DFT results

1. SiHN(C(CH3)(NCH3))(CH3) at the Co/Si-terminated CoSi(100) surface: rev-vdW-DF2 shortest N-Co distance (adsorbate N, surface Co) 1.96 Å, shortest N-Si distance (adsorbate N, surface Si) 1.99 Å, shortest Si-Co distance (adsorbate Si, surface Co) 2.15 Å, shortest bond between an Si atom of the adsorbate and an Si atom of the surface 2.50 Å, longest C–N bond in the adsorbed species 1.48 Å, C–C bond length in the adsorbate 1.50 Å
2. N_ad on Co(0001): rev-vdW-DF2 shortest N-Co distance (adsorbate N, surface Co) 1.75 Å
3. benzotriazole adsorbed on bare CoSi2(111), ending in a Si-Co-Si trilayer, associative (non-dissociative) adsorption at 0.91 nm⁻²: vdW-DF2 shortest adsorbate–surface N–Co distance 1.95 Å